| Crystal | Symmetry | System | Theory | Energy in RPBE above the mixture of its competing phases [meV per atom] |
|---|---|---|---|---|
| thallium lead cadmium selenide (Tl₂PbCdSe₄) | C2 | compare: mixture | RPBE against the same mixture | 78 |
| tin phosphide (SnP) | P6₃/mmc | compare: mixture | RPBE against the same mixture | 26 |
| rubidium cobalt sulfide (Rb₂CoS₃) | C2/m | compare: mixture | RPBE against the same mixture | 6 |
| ZnB₂O₄ | I4̄ | compare: mixture | RPBE against the same mixture | 71 |
| ThPtGe | P63mc | compare: mixture | RPBE against the same mixture | -80 |
| CrO₂F₂ | Fdd2 | compare: mixture | RPBE against the same mixture | -201 |
| NbNi5Te2 | I4/mmm | compare: mixture | RPBE against the same mixture | 10 |
| rubidium tungsten selenide (Rb₂WSe₄) | Pnma | compare: mixture | RPBE against the same mixture | -119 |
| lanthanum rhodium germanide (La₂Rh₃Ge₅) | Ibam | compare: mixture | RPBE against the same mixture | -5 |
| Gd(OH)₃·H₂O | P2₁ | compare: mixture | RPBE against the same mixture | 6 |
| actinium gold nitride (AcAuN) | C2/m | compare: mixture | RPBE against the same mixture | 70 |
| NaFePd2O6 | C2/m | compare: mixture | RPBE against the same mixture | 18 |
| Zn₄Cs₃Sb₅O₁₈ | P321 | compare: mixture | RPBE against the same mixture | -25 |
| Ca2BiF7 | Imm2 | compare: mixture | RPBE against the same mixture | 88 |
| ordered YSb₀.₅As₀.₅ | R3̄m | compare: mixture | RPBE against the same mixture | 18 |
| B2 AlNi | - | compare: mixture | RPBE against the same mixture | -51 |
| NiBi₃ intermetallic | Pnma | compare: mixture | RPBE against the same mixture | -26 |
| lanthanum iridium arsenide (LaIrAs) | I4₁md | compare: mixture | RPBE against the same mixture | 35 |
| lutetium copper selenide (LuCuSe₂) | P2₁/c | compare: mixture | RPBE against the same mixture | 78 |
| hexagonal TaB₂ | - | compare: mixture | RPBE against the same mixture | 57 |
| zinc beryllium chromium nitride (Zn₂BeCrN₄) | I4̄ | compare: mixture | RPBE against the same mixture | 44 |
| zinc beryllium nitride (ZnBe₅N₄) | P3m1 | compare: mixture | RPBE against the same mixture | 54 |
| La₂CBr₂ | P3̄m1 | compare: mixture | RPBE against the same mixture | 116 |
| cesium strontium bromide (Cs₃SrBr₅) | C2/c | compare: mixture | RPBE against the same mixture relaxed again | -60 |
| ordered Sc₀.₅Al₀.₅N | R3̄m | compare: mixture | RPBE against the same mixture | 182 |
| lithium copper rhenium oxide (Li₂CuRe₃O₁₂) | P1̄ | compare: mixture | RPBE against the same mixture | -60 |
| ordered In₀.₅Al₀.₅N | I4̄2d | compare: mixture | RPBE against the same mixture | 40 |
| zirconium copper silicide (ZrCuSi₂) | P4/nmm | compare: mixture | RPBE against the same mixture | 16 |
| uranium cobalt boride (U₂Co₅B₄) | Fmmm | compare: mixture | RPBE against the same mixture | 54 |
| Na2ZnCo2O5 | C2/m | compare: mixture | RPBE against the same mixture | 48 |
| UNiSi | Pnma | compare: mixture | RPBE against the same mixture | 36 |
| sodium silver titanium fluoride (NaAgTiF₆) | P3̄1c | compare: mixture | RPBE against the same mixture | 19 |